Task: estimate the rev-vdW-DF2 result for Pd$_{8}$GaTe$_{2}$(001) surface (space group P-1, No. 2) (12.7-Å-thick slab).
Answer: near-Fermi-level density of states (DOS, window half-width ≈ 0.2 eV) 0.461 states/eV per atom

Task: estimate the PET-MAD-S 1.6 (machine-learned potential) result for a Nb dopant on a Sb site (site 1 of 2) in Sc$_{4}$Sb$_{3}$Se (space group Cmmm, No. 65) (1/12 substitution).
Answer: ΔE$_{sub}$ 4.61 eV

Q: What does MACE-MPA-0 (machine-learned potential) give for the (110) surface of NiAu4Ag (space group P4/mmm) (8.1 Å film)?
A: The surface energy γ is 0.98 J m⁻².

Task: estimate the r²SCAN result for Ta$_{2}$WMn(001) surface (space group Pmma, No. 51) (8.8-Å-thick slab).
Answer: near-Fermi-level density of states (DOS, window half-width ≈ 0.2 eV) 0.690 states/eV per atom

Q: What does r²SCAN give for Mn substituting for Nb in Nb2V3Al (space group P63/mmc) (1 in 12)?
A: The lattice parameter a is 4.907 Å, the lattice constant c is 8.696 Å, the average of the 16 shortest interatomic distances from the doping site is 2.988 Å and the volumetric strain based on volume per atom is -0.438 %.

Task: estimate the r²SCAN result for Hf$_{2}$InTe$_{4}$ (space group P2/m, No. 10).
Answer: lattice parameter a 6.943 Å, b-axis lattice constant 4.019 Å and lattice constant c 8.567 Å

Q: What does PBEsol give for SrMgGe(001) surface (space group Pnma, No. 62) (12.7-Å-thick slab)?
A: The surface energy γ is 0.79 J m⁻².

Q: What does SOGGA give for a S dopant on an O site (next to 1 Ge and 2 Zr) in Zr$_{2}$TiGeO$_{8}$ (space group Cmmm, No. 65) (1/32 substitution) (remark: doubtful: it includes the strain energy of another functional's geometry)?
A: The ΔE$_{sub}$ is 4.40 eV.

Task: estimate the r²SCAN result for the (010) surface of Y3C (space group Immm) (5.0 Å film).
Answer: electron work function 2.66 eV

Task: estimate the MACE-MPA-0 (machine-learned potential) result for Cu substituting for Ir in SrLaIr2Ga2 (space group P-3m1) (1 in 8).
Answer: ΔE$_{sub}$ 0.75 eV

Task: estimate the PBEsol result for the (110) surface of RhPd4Ni4 (space group I4/mmm) (11.2 Å film) (remark: doubtful).
Answer: spin polarization near the Fermi level -55.13 %

Task: estimate the PBEsol result for the neutral Hg vacancy in BeHgGeSe$_{4}$ (space group I-4, No. 82) (supercell of 35 atoms) (remark: doubtful: the moment doesn't fit the electron count, so bands are partly filled on this k-mesh).
Answer: total magnetic moment per cell 1.102 Bohr magnetons and highest spin moment of any atom 0.105 Bohr magnetons

Q: What does HSE06 give for Ba$_{5}$Mg$_{4}$Ga(101) surface (space group P4/mmm, No. 123) (8.1-Å-thick slab)?
A: The electron work function is 2.66 eV.

Q: What does r²SCAN give for a Zr dopant on a vanadium site in tetragonal spinel ZnV$_{2}$O$_{4}$ (1/8 substitution)?
A: The near-Fermi-level density of states (DOS, window half-width ≈ 0.4 eV) is 0.271 states/eV per atom, the spin polarization near the Fermi level is 44.11 %, the total magnetic moment per cell is 2.999 Bohr magnetons and the highest spin moment of any atom is 1.719 Bohr magnetons.

Q: What does PET-OMat-S (machine-learned potential) give for Y$_{2}$GaTe(001) surface (space group Cmcm, No. 63) (8.2-Å-thick slab)?
A: The surface energy γ is 0.94 J m⁻².

Q: What does HSE06 give for Fr$_{5}$HF$_{4}$(001) surface (space group I4/m, No. 87) (9.2-Å-thick slab)?
A: The surface energy γ is 0.10 J m⁻².

Task: estimate the GW (G0W0 from PBEsol) result for KH$_{3}$O$_{2}$ (space group P2$_{1}$/c, No. 14).
Answer: calculated largest E$_{g}$ near the Fermi energy 7.176 eV and calculated energy of the lowest unoccupied state relative to the highest occupied state 7.176 eV

Task: estimate the PBEsol result for the neutral O vacancy (site 3 of 3) in Sc$_{5}$NO$_{5}$ (space group C2/m, No. 12) (supercell of 33 atoms).
Answer: near-Fermi-level density of states (DOS, window half-width ≈ 0.4 eV) 0.258 states/eV per atom

Q: What does vdW-DF3-opt2 give for TaNbMoP$_{3}$(010) surface (space group Cm, No. 8) (9.8-Å-thick slab)?
A: The electron work function is 4.55 eV.

Q: What does HSE06 give for Zn substituting for Al (10-fold site) in LaMn4Al8 (space group C2/m) (1 in 16) (remark: not the ground state)?
A: The near-Fermi-level density of states (DOS, window half-width ≈ 0.4 eV) is 0.336 states/eV per atom, the spin polarization near the Fermi level is -33.75 %, the total magnetic moment per cell is 29.05 Bohr magnetons and the highest spin moment of any atom is 3.977 Bohr magnetons.

Q: What does r²SCAN give for the (101) surface of Zr4ZnGa (space group P4/mcc) (8.2 Å film)?
A: The near-Fermi-level density of states (DOS, window half-width ≈ 0.2 eV) is 1.092 states/eV per atom.

Task: estimate the LDA result for the neutral Y vacancy in YFeSi (space group P4/nmm, No. 129) (supercell of 24 atoms).
Answer: near-Fermi-level density of states (DOS, window half-width ≈ 0.4 eV) 0.867 states/eV per atom

Task: estimate the r²SCAN result for Rh$_{6}$CuAl$_{5}$(010) surface (space group Cmmm, No. 65) (12.6-Å-thick slab).
Answer: electron work function 4.85 eV

Q: What does HSE06 give for the neutral Ti vacancy (site 1 of 2) in ScTi$_{3}$ (space group Pmmn, No. 59) (supercell of 32 atoms)?
A: The near-Fermi-level density of states (DOS, window half-width ≈ 0.4 eV) is 0.802 states/eV per atom.